We ran ωB97M-V//r²SCAN+rVV10 on B2H6 adsorbed on model SiOCH: methylated a-SiO2, 2.8 Si-CH3 nm⁻², 1.4 OH nm⁻² (supercell area of 1.45 nm²) (remark: not checked against measurements; one patch of a glass that a learned potential made; the slab may have a lower form) and found that its molecular adsorption energy (negative if bound) is -0.44 eV.
We ran rev-vdW-DF2//r²SCAN+rVV10 on tricarbonyl(trimethylenemethane)ruthenium adsorbed on a full inhibitor layer of aniline (bound by aniline + OH* → C6H6N* + H2O; 2.3 per nm²), less one molecule per cell, on hydroxylated m-ZrO2(-111) with 4.5 bridging OH/nm² (supercell area of 1.33 nm²) (remark: not checked against measurements) and found that its molecular adsorption energy (negative if bound) is -0.80 eV.
When H2 adsorbed on amorphous Si3N4 surface with 4.3 NH2 and 4.3 NH groups per nm² after MoF6 reacts with N-H* to form N-MoF5* and release HF (supercell area of 1.16 nm²) is calculated with optB88-vdW//r²SCAN+rVV10 (remark: not checked against measurements; one patch of a glass that a learned potential made; the precursor's own reaction is doubtful; the slab has a lower form), the molecular adsorption energy (negative if bound) is -0.11 eV.
When pyridine adsorbed on clean Cu(111) surface (supercell area of 0.88 nm²) is calculated with r²SCAN+rVV10, the molecular adsorption energy (negative if bound) is -0.98 eV.
We ran r²SCAN+rVV10 on HfCl4 adsorbed on a full inhibitor layer of acetylacetone (enol) (bound by Hacac → C5H7O2* + ½ H2; 2.7 per nm²) on clean Co(0001) surface (supercell area of 1.47 nm²) (remark: not checked against measurements) and found that its molecular adsorption energy (negative if bound) is -0.45 eV.
When (cyclopentadienyl)tris(dimethylamido)hafnium adsorbed on a full inhibitor layer of aniline (bound by aniline → C6H6N* + ½ H2; 2.0 per nm²) on clean W(110) surface (supercell area of 1.48 nm²) is calculated with optB88-vdW//r²SCAN+rVV10 (remark: not checked against measurements; its electronic state is in doubt), the molecular adsorption energy (negative if bound) is -1.22 eV.
When MoO2Cl2 adsorbed on a full inhibitor layer of bis(dimethylamino)dimethylsilane (bound by SiMe2(NMe2)2 → SiC4H12N* + C2H6N*; 1.1 per nm²), less one molecule per cell, on bare TiN(100) slab (supercell area of 1.78 nm²) is calculated with optB88-vdW//r²SCAN+rVV10 (remark: not checked against measurements; its electronic state is in doubt), the molecular adsorption energy (negative if bound) is -4.66 eV.
When 1,2-ethanedithiol adsorbed on clean Ru(0001) surface (supercell area of 1.01 nm²) is calculated with RPBE//r²SCAN+rVV10 (remark: not checked against measurements), the molecular adsorption energy (negative if bound) is -1.03 eV.
When FC6H4NH2 adsorbed on amorphous HfO2 film surface with an areal OH density of 6.7/nm² (supercell area of 1.19 nm²) is calculated with optB88-vdW//r²SCAN+rVV10 (remark: not checked against measurements; one patch of a glass that a learned potential made), the molecular adsorption energy (negative if bound) is -1.43 eV.
When benzaldehyde adsorbed on amorphous Al2O3 film surface with an areal OH density of 7.2/nm² (supercell area of 1.11 nm²) is calculated with HSE06-D3(BJ)//r²SCAN+rVV10 (remark: not checked against measurements; one patch of a glass that a learned potential made; the slab has a lower form), the molecular adsorption energy (negative if bound) is -1.21 eV.
We ran optB88-vdW//r²SCAN+rVV10 on tricarbonyl(trimethylenemethane)ruthenium adsorbed on a full inhibitor layer of ethanol (bound by EtOH → C2H5O* + ½ H2; 4.2 per nm²), less one molecule per cell, on clean Pt(111) surface (supercell area of 1.67 nm²) (remark: not checked against measurements) and found that its molecular adsorption energy (negative if bound) is -0.79 eV.
We ran optB88-vdW//r²SCAN+rVV10 on WCl5 adsorbed on Cu2O(100) surface bearing 5.6 bridging OH groups per nm², representing the native oxide of copper (supercell area of 1.43 nm²) (remark: not checked against measurements; a lower, reacted state exists; an electron probably moves on adsorption; includes a rearrangement of the surface) and found that its molecular adsorption energy (negative if bound) is -1.76 eV.
We ran optB88-vdW//r²SCAN+rVV10 on tetrakis(dimethylamido)hafnium adsorbed on a full inhibitor layer of acetic acid (bound by AcOH + OH* → C2H3O2* + H2O; 3.4 per nm²) on a-WO3 with 4.1 OH/nm² (W native oxide model) (supercell area of 1.46 nm²) (remark: not checked against measurements; may be too low, as electrons probably enter the slab's coarsely sampled conduction band; one patch of a glass that a learned potential made) and found that its molecular adsorption energy (negative if bound) is -1.88 eV.
We ran r²SCAN+rVV10 on TaCl5 adsorbed on clean Mo(110) surface (supercell area of 1.12 nm²) and found that its molecular adsorption energy (negative if bound) is -4.76 eV.
We ran rev-vdW-DF2//r²SCAN+rVV10 on tricarbonyl(trimethylenemethane)ruthenium adsorbed on a full inhibitor layer of acetylacetone (enol) (bound by Hacac → C5H7O2* + H*; 2.6 per nm²), less one molecule per cell, on clean C54-TiSi2(001) (supercell area of 1.57 nm²) (remark: not checked against measurements; the slab has a lower form) and found that its molecular adsorption energy (negative if bound) is -1.40 eV.
When PCl3 adsorbed on Si0.5Ge0.5(100)-(2×1) with the dangling bond of each dimer atom saturated by one H (supercell area of 1.22 nm²) is calculated with r²SCAN+rVV10 (remark: not checked against measurements; one random arrangement of the alloy), the molecular adsorption energy (negative if bound) is -0.33 eV.